First-principles data

the protolytic elimination of HF from NbCl2F3 + HCl to form NbCl3F2 in the gas phase was studied in transition-state theory with Eckart tunneling on PBE0-D3(BJ)//ωB97X-D3(BJ) (remark: the same calculation in ωB97M-V missed its lab check on rates), where its log₁₀ of the rate coefficient in cm³ molecule⁻¹ s⁻¹ at 100 °C in the high-pressure limit equals -16.8, its log₁₀ of the rate coefficient in cm³ molecule⁻¹ s⁻¹ at 200 °C in the high-pressure limit equals -16.1, its log₁₀ of the rate coefficient in cm³ molecule⁻¹ s⁻¹ at 300 °C in the high-pressure limit equals -15.6 and its log₁₀ of the rate coefficient in cm³ molecule⁻¹ s⁻¹ at 400 °C in the high-pressure limit equals -15.2. Within PBEsol on r2SCAN+rVV10 geometries, rock-salt MgO with 2 Nb and 6 Li on Mg sites in a 16-formula-unit supercell (lowest arrangement found, stress-free, space group Fmmm, pseudocubic axes a ≤ b ≤ c) (remark: not checked against measurements) is found to have a mean Nb Born charge Z* parallel to a of 5.23 e, an avg. Nb Born effective charge (BEC, bb component) of 4.91 e, a mean Nb Born charge Z* parallel to the c axis of 4.91 e, a mean O Born charge Z* parallel to a of -2.08 e, an avg. O Born effective charge (BEC, bb component) of -2.06 e and a mean O Born charge Z* parallel to the c axis of -2.06 e. Within DFT (r2SCAN), a pair made of a gallium vacancy and substitutional scandium on the gallium site in zinc-blende GaP (in the lowest form on its migration path) (remark: a rival form or path lies close; not checked against measurements) is found to have a V_rel (q = -3, EF = VBM) of -0.9 Å3 and a ΔV_rel (q = -3, EF = EC) of 8.3 Å3. Within ωB97M-V/SMD//B3LYP-D4, the aqueous cleavage of the Si-Ge bond of Si(OH)3-Ge(SiH3)3 (a cluster model of SiGe) by OH⁻ (3 further explicit waters, etchant at 1 mol/L, associative path) (remark: this method missed its lab check) is found to have a ΔG(separated reactants → reactant complex) at 25 °C of -19.9 kJ mol⁻¹, a G(TS1) − G(separated reactants) for Si–O bond formation with H transfer at 25 °C of 36.6 kJ mol⁻¹, a ΔG for forming the first intermediate, an adduct, from the separate reactants at 25 °C of -7.6 kJ mol⁻¹, a Gibbs free energy of the second intermediate (bond cleaved, new group on the central atom) relative to the separated reactants at 25 °C of -71.7 kJ mol⁻¹, a ΔG‡ for H transfer via TS3 measured from the separated reactants at 25 °C of -42.7 kJ mol⁻¹ and a ΔG of the product complex vs. separated reactants (25 °C) of -92.2 kJ mol⁻¹. Within HSE06 (relaxed in HSE06), H interstitial in amorphous In-Ga-Zn-O (In:Ga:Zn = 5:1:3) (168-atom sample no. 4, Fermi level at the conduction band minimum, against ½H2) (remark: a learned potential made the glass; the activation energy is too high, to judge by measurements) is found to have an E_form,min + E_mig (long-range), charge +1 of -0.13 eV. the CH3CHO* → CH3CO* + H* step on the (001) face of Al/Cu-terminated η2-CuAl, indexed with b < c < a was studied in harmonic transition-state theory on optB88-vdW//rev-vdW-DF2 (remark: the same calculation in rev-vdW-DF2 missed its lab check on barriers), where its log10 of the forward rate constant in s⁻¹ at 200 °C equals 7.1, its log10 of the forward rate constant in s⁻¹ at 300 °C equals 8.1, its log10 of the forward rate constant in s⁻¹ at 400 °C equals 8.8, its log₁₀(k_−1/s⁻¹), reverse step, per site with θ = 1 for each reacting adsorbate, T = 300 °C equals 10.2 and its log10 of the reactive uptake coefficient per gas-surface collision at T = 300 °C equals 0.0. Within RPBE//rev-vdW-DF2, SiHCl2 adsorbed on Si-terminated Mo3Si(110) precovered with 14.8 F per nm² (1.35 nm² cell) (remark: the same calculation in rev-vdW-DF2 missed its lab check on clean surfaces; the surface itself rearranges; the layer rearranges into a higher form than its reference, and a lower one may exist; the layer has a lower arrangement that the search missed; may include a further rebuilding of the surface) is found to have a formation energy relative to HCl(g), SiH4(g) and H2(g) of -0.15 eV and a weakening of adsorption relative to the clean surface (positive if weaker) of 1.88 eV. An O atom (bonded to C, and to W of the surface) of intact adsorbed benzaldehyde on bare W(110) (coverage 0.88 per nm²) was studied in r2SCAN ΔSCF on r2SCAN+rVV10 geometries (remark: its lab check passed, but had no case like this), where its O 1s core-level binding energy relative to EF (calibrated against one experimental peak) equals 531.03 eV.